DFT results

- Cu2Sb, (001) film, about 12 Å thick, with Sn for the outermost Sb: optB88-vdW computed E<sub>gap</sub> 0.0 eV
- LaNi<sub>2</sub>Si (R-3m): DFT-PBEsol average DOS within approximately ±0.2 eV of the Fermi level 0.707 states/eV per atom, Fermi velocity averaged over the Fermi surface 4.257 10⁵ m/s
- HfO<sub>4</sub>Sn (Cmmm), (100) facet, 13.7 Å film: HSE06@PBE computed E<sub>g</sub>^dir 3.114 eV
- rocksalt CZr, (001) facet, 9.4 Å film: DFT-PBE surface energy γ 1.6 J m-2 [observed: CZr (Fm-3m): mean surface energy = 0.9 J/m²]